Simulation summary

Task: estimate the the Bethe-Salpeter equation (on r²SCAN's bands) result for RbMgHF2 (space group P63/mmc).
Answer: first bright exciton's total oscillator strength 6.98 per nm³, exciton singlet–triplet splitting 542.2 meV, f_osc (first bright exciton, optimal polarization) 10.5 per nm³, Eb^BSE (lowest singlet exciton) 1.288 eV, splitting between the lowest singlet and the lowest bright exciton 317 meV and splitting between the lowest singlet and the first non-dark singlet 317 meV

Task: estimate the r²SCAN+rVV10 result for francium hydride (space group Fm-3m, no. 225).
Answer: volume 32.9 Å3/atom

Task: estimate the r²SCAN+rVV10 result for strontium chlorite (space group C2/m, no. 12).
Answer: net magnetization 0.00 Bohr magnetons per atom

Task: estimate the r²SCAN result for BaMg2Sb2 (space group P-3m1, no. 164).
Answer: clamped-ion dielectric permittivity ε(∞) 8.78

Task: estimate the r²SCAN result for RbSnCl2F (space group Cm, no. 8).
Answer: formation energy from the elements -1.96 eV atom⁻¹

Q: What does r²SCAN give for RhPb7 (space group R-3, no. 148)?
A: The formation energy from the elements is 0.00 eV atom⁻¹.

Task: estimate the GGA-PBEsol result for Ba3Ir4Pb4 (space group I-43m, no. 217).
Answer: bulk resistivity at room temperature 106.0 μΩ·cm

Q: What does HSE06 give for Pb2CdSn2Te5 (space group R-3m, no. 166)?
A: The calculated E_gap is 0.49 eV.